ScCuSn [P6<sub>3</sub>mc] / optPBE-vdW / volume 19.6 Å³/atom
Ba2AlTaO6 [Fm-3m] / OFR2 / energy of formation -3.15 eV/atom
Re<sub>2</sub>FeSn<sub>3</sub> [Cmmm] / SevenNet-0 (machine-learned potential) / volume 20.1 Å³/atom
BaRaCaSeO6 [F-43m] / r2SCAN (remark: without LO-TO splitting) / top optical phonon 692 cm-1
Pb<sub>2</sub>STe [Pmn2<sub>1</sub>] / rVV10 / lowest optical phonon at the zone centre (negative if imaginary) 23.38 cm⁻¹
ZrTaRu [I4mm] / SOGGA / density of states within about 0.2 eV of the Fermi level 0.393 states/eV per atom / mean Fermi velocity 5.751 10⁵ m/s
TiRuNiAl [F-43m] / PET-OMat-S (machine-learned potential) (remark: without LO-TO splitting) / top optical phonon 314 cm-1
wurtzite CdS, -0.75% uniaxial strain parallel to [1-100] / PBEsol / theoretical smallest direct gap 1.060 eV; vs experiment: unstrained CdS (P63mc): band gap 2.42 eV (bulk)
γ-Nb4N3 [I4/mmm] / r2SCAN / density of states within about 0.2 eV of the Fermi level 0.364 states/eV per atom
Hf<sub>4</sub>Te<sub>3</sub>Se [C2] / HSE06 / theoretical band gap 0.00 eV
ZrRh [Pnma] / PBEsol / phonon-limited resistivity at 300 K 32.1 μΩ cm
TiAuIn<sub>2</sub> [P4/mmm] / rev-vdW-DF2 (remark: without LO-TO splitting) / top optical phonon 215 cm-1
SnSTe [P6<sub>3</sub>mc], -1% uniaxial strain parallel to [1-100] / r²SCAN+D3(BJ) (remark: without LO-TO splitting) / top optical phonon 289 cm-1
RbAu<sub>2</sub>PS<sub>4</sub> [I222] / HSE06+BSE / binding energy of the lowest direct exciton 0.447 eV
Hf<sub>4</sub>CN<sub>3</sub> [Pmmm] / optB88-vdW / density of states within about 0.2 eV of the Fermi level 0.296 states/eV per atom
AcAgOSe [P4/nmm], biaxial ε<sub>∥</sub> = +0.5%, (110) plane / PBEsol / lowest optical phonon at the zone centre (negative if imaginary) 45.20 cm⁻¹
Ca<sub>2</sub>CuGa [Fm-3m] / PBEsol+D3 / energy of formation -0.23 eV/atom
Al<sub>4</sub>Sb<sub>3</sub>Se [Pmm2] / PBEsol / bulk modulus 69 GPa
Al<sub>3</sub>P<sub>2</sub>As [Imm2] / mBEEF (remark: doubtful) / mean electron mass 0.34 m_e
Sn7Si9 [R3m] / r2SCAN (remark: metallic, and in good metals electrons carry most of the heat; the lattice part leaves out scattering by electrons, so may be too high) / lowest optical phonon at the zone centre (negative if imaginary) 26.16 cm⁻¹ / lattice thermal conductivity along the c axis at 300 K 4.098 W/(m K)
NiMgZn<sub>5</sub> [P4/mmm], with the lattice vectors of NiAgZn<sub>5</sub> / HSE06 / theoretical band gap 0.00 eV
Ca<sub>4</sub>BiSe<sub>2</sub>I [I4/mmm] / PET-OMAD-S (machine-learned potential) / energy of formation -1.56 eV/atom
SnO2 [Pnma], on the lattice of PbO2 / optB88-vdW / theoretical band gap 0.29 eV; vs experiment: unstrained SnO2 (tetragonal, P42/mnm): band gap 3.54 eV (300 K)
MgPt<sub>2</sub>In [Cmcm] / PBEsol (remark: without LO-TO splitting) / top optical phonon 303 cm-1